Computed values

Formula	Symmetry	System	Method	Remark	Result
Ge5C3	P-43m	on the lattice of Si5C3	DFT-PBEsol	-	DOS within ~0.2 eV of E$_{F}$ 0.065 states/eV per atom
WNbC2	P4/mmm	-	DFT-r2SCAN	-	elastic stiffness coefficient c$_{13}$ 163.9 GPa; elastic stiffness coefficient c$_{33}$ 734.4 GPa; elastic stiffness coefficient c$_{44}$ 167.2 GPa; Hill-averaged Poisson ratio 0.261; v$_{L}$ (polycrystal) 7.324 km s⁻¹; polycrystalline transverse sound velocity 4.163 km s⁻¹
YIn2AlO6	R3	+1.6% uniaxial strain along [0001], other dimensions held	DFT-PBE	-	calculated minimum direct band gap 2.045 eV
BaMg$_{2}$P$_{2}$	P-3m1	-	MACE-MPA-0 (machine-learned potential)	-	G$_{H}$ 39.10 GPa; Young's modulus (Voigt–Reuss–Hill average) 96.15 GPa; elastic stiffness coefficient c$_{11}$ 108.3 GPa; elastic stiffness coefficient c$_{12}$ 36.21 GPa; elastic stiffness coefficient c$_{13}$ 34.94 GPa; elastic stiffness coefficient c$_{33}$ 104.4 GPa
HfNbCrN$_{3}$	P3m1	[0001] axis strained uniaxially by +2%	DFT-r2SCAN	-	magnetic moment 0.42 μ_B/atom
Ge$_{4}$S$_{2}$SeTe	Cm	-	DFT (LDA)	doubtful: it includes the strain energy of another functional's geometry	total energy minus that of the Pm configuration in which 22% of pairs are unlike 1.801 meV atom⁻¹
ScIn$_{2}$Bi$_{2}$As	P-6m2	-	DFT (LDA)	-	volume per atom 33.6 Å^3/atom
ZnPbO$_{2}$	P4mm	at 3 gigapascals	HSE06@PBE	-	calculated minimum direct band gap 3.068 eV
In$_{3}$GaTe$_{3}$Se	Immm	[100] axis strained uniaxially by +0.8%	DFT-r2SCAN	-	DOS within ~0.2 eV of E$_{F}$ 0.399 states/eV per atom; uniaxial stress (tension positive) 0.655 GPa
GeBiGaTe$_{4}$	R3m	+2% equibiaxial strain in (0001), other strain components zero	rev-vdW-DF2	doubtful	DOS within ~0.2 eV of E$_{F}$ 0.261 states/eV per atom
InCu$_{3}$O$_{2}$	Cmme	-	DFT-r2SCAN	-	DOS within ~0.4 eV of E$_{F}$ 0.223 states/eV per atom
LiOsCa$_{2}$O$_{6}$	Fm-3m	-	rVV10	-	formation enthalpy -2.18 eV atom⁻¹